First-principles data

Calculations on tetragonal Ti2Ge (space group #129) with vdW-DF-cx yield a computed band gap of 0.00 eV.